Computed values

At the r2SCAN meta-GGA level, Sr₂AgAl₄Ge₃ [P-4m2] shows an absorption cross section per particle volume (C_abs/V) for a small sphere immersed in water, 400 to 700 nm of 14 μm²/μm³ and an absorption cross section per particle volume (C_abs/V) for a small sphere immersed in water, 700 to 1350 nm of 4.7 μm²/μm³.
At the r2SCAN meta-GGA level, CaZnAl2 [Cmcm] shows an absorption cross section per particle volume (C_abs/V) for a small sphere immersed in water, 400 to 700 nm of 11 μm²/μm³ and an absorption cross section per particle volume (C_abs/V) for a small sphere immersed in water, 700 to 1350 nm of 4.6 μm²/μm³.